Computed values

NiPd$_3$ (space group P4/nmm) was studied in r2SCAN, where its size of the spin polarisation at Fermi level equals 64 % and its lead of parallel spins over the best other order equals 24 meV per magnetic atom.